Computed values

Calculations on an O atom (neighbours Ga at 1.76 Å (which has 3 O), In at 2.06 Å (6 O), Zn at 2.17 Å (5 O); 3.11 Å from the defect) at an O vacancy (charge +2; the missing O was bonded to 2 In and 2 Ga; nearest metals Ga at 2.4 Å, In at 2.5 Å, Ga at 2.6 Å, In at 2.9 Å and In at 3.6 Å) in amorphous phase of In-Ga-Zn-O with 2:3:1 cation stoichiometry (1 eV broadening, energies calibrated against the measured ZnO peak) with r2SCAN with a full core hole (remark: such values missed their lab check; a learned potential made the glass) yield an O K-edge XAS peak position (5th of 5 peaks) of 545.5 eV.

With LAK with a full core hole on r2SCAN geometries, we obtain for an O atom (neighbours Zn at 1.88 Å (which has 5 O), Zn at 1.90 Å (4 O), In at 2.05 Å (5 O)) in amorphous ternary oxide containing indium and zinc in a mole ratio of 2 to 1 (defect-free quenched configuration #8, spectral broadening 1 eV, measured ZnO peak used as the energy calibration standard) (remark: such values missed their lab check; a learned potential made the glass) an O K-edge XAS peak position (5th of 5 peaks) of 546.4 eV.

Calculations on an O atom (neighbours Ga at 1.88 Å (which has 5 O), In at 2.06 Å (6 O), In at 2.17 Å (6 O); 3.12 Å from the defect) at an O vacancy (charge 0; the missing O was bonded to 3 Ga; nearest metals Ga at 1.5 Å, Ga at 1.5 Å, Ga at 2.4 Å, Ga at 3.0 Å and Ga at 3.0 Å) in amorphous ternary oxide containing indium and gallium in a mole ratio of 1 to 2 (1 eV broadening, energies calibrated against the measured ZnO peak) with r2SCAN with a full core hole (remark: such values missed their lab check; a learned potential made the glass) yield an O K-edge XAS peak position (5th of 5 peaks) of 546.1 eV.

With r2SCAN with half a core hole, we obtain for an O atom (neighbours Ga at 1.84 Å (which has 4 O), In at 2.02 Å (4 O), In at 2.32 Å (6 O)) in amorphous In-Ga-Zn oxide (In:Ga:Zn = 1:2:1) (defect-free, quenched sample 6, 1 eV broadening, energy scale calibrated to ZnO's measured peak) (remark: such values missed their lab check; a learned potential made the glass) an O K-edge XAS peak position (5th of 5 peaks) of 543.3 eV.